According to PBEsol on rescaled r2SCAN geometries, the defect pair of interstitial oxygen and off-center chlorine substituting for ruthenium in Ru (P6_3/mmc) (96-site supercell, 2.18 Å apart, sharing no host neighbours, Cl beside 3 Ru, O beside 3 Ru) (remark: not checked against measurements; may include binding to the vacancy beside Cl; the interaction reaches far, so further shells and periodic images may matter) has a binding energy of the complex (positive if association is favoured) of 1.502 eV.